DFT (LDA) gives Ge2BiSbTe5 (R3m) a heat of formation of -0.10 eV atom⁻¹.